Simulation summary

According to PET-OMAD-S (machine-learned potential), the (110) ordered Zr₀.₅Hf₀.₅N surface (P4/mmm) (d_slab = 9.1 Å) has a surface formation energy of 1.41 J/m2.
At the MACE-MPA-0 (machine-learned potential) level, the neutral germanium vacancy in Ge1 Si2 (C2/m) (36-atom host supercell, Si-rich regime) shows a formation energy E_f of 2.57 eV.
According to PBEsol, an isolated sheet of Hf1 S1 Se1 (R3m) (1 monolayer) has an ionization potential (IP) of 6.65 eV.
According to PBE, InAg3O2 (Pmma) has a V/N of 20.0 Å3/atom.
At the PET-MAD-S 1.6 (machine-learned potential) level, the (10-10) surface of TiMoN2 (P-3m1) (9.8 Å film) shows a surface formation energy of 1.92 J/m2.
According to rev-vdW-DF2, As1 K4 P1 Zn1 (R3m) has a V/N of 35.1 Å3/atom.
At the r2SCAN+rVV10 level, a sheet of W2S3Te (Pmn21) (1 layer) (remark: doubtful) shows an ionization potential (IP) of 5.03 eV.
At the LDA level, the (010) Al1 Mo3 surface (Immm) (d_slab = 4.4 Å) shows an electronic density of states near the Fermi level (within about 0.2 eV) of 1.168 states/eV per atom.